Simulation summary

CaCu2Ga2Sc [P-3m1, trigonal] was studied in r2SCAN meta-GGA, where its quadrupole coupling size (Sc) equals 5.97 MHz, its highest NQR line (Sc) equals 1.28 MHz, its field gradient Vzz (Cu) equals 4.97 ×10²¹ V/m², its field gradient's asymmetry (Cu) equals 0.00, its quadrupole coupling size (Cu) equals 26.4 MHz and its highest NQR line (Cu) equals 13.2 MHz. La2Pd2Pt [Immm, orthorhombic] was studied in r2SCAN meta-GGA, where its quadrupole coupling size (Pd) equals 294 MHz and its highest NQR line (Pd) equals 87.8 MHz. Within r2SCAN meta-GGA, YSnGe [Cmcm] is found to have a quadrupole coupling size (Ge) of 50.4 MHz and a highest NQR line (Ge) of 8.15 MHz. Within r2SCAN meta-GGA, Al2Pd3Sr [Cmcm, orthorhombic] is found to have a quadrupole coupling size (Al) of 2.75 MHz and a highest NQR line (Al) of 0.761 MHz. Within r2SCAN meta-GGA, B2BeMg2Rh5 [P4/mbm, tetragonal] is found to have a quadrupole coupling size (Be) of 0.053 MHz, a highest NQR line (Be) of 0.026 MHz, a field gradient Vzz (B) of 0.28 ×10²¹ V/m², a field gradient's asymmetry (B) of 0.24, a quadrupole coupling size (B) of 0.277 MHz and a highest NQR line (B) of 0.140 MHz. Au3Ba2PdZn4 [P-4m2, tetragonal] was studied in r2SCAN meta-GGA, where its quadrupole coupling size (Pd) equals 118 MHz and its highest NQR line (Pd) equals 35.3 MHz. SrAu10In [Pmmm] was studied in r2SCAN meta-GGA, where its quadrupole coupling size (In) equals 287 MHz and its highest NQR line (In) equals 47.0 MHz. Within r²SCAN+U, CrF8K2Rb [P2/m, monoclinic] is found to have a quadrupole coupling size (K) of 1.95 MHz, a highest NQR line (K) of 1.12 MHz, a field gradient Vzz (Cr) of -11.6 ×10²¹ V/m², a field gradient's asymmetry (Cr) of 0.09, a quadrupole coupling size (Cr) of 42.0 MHz and a highest NQR line (Cr) of 21.0 MHz.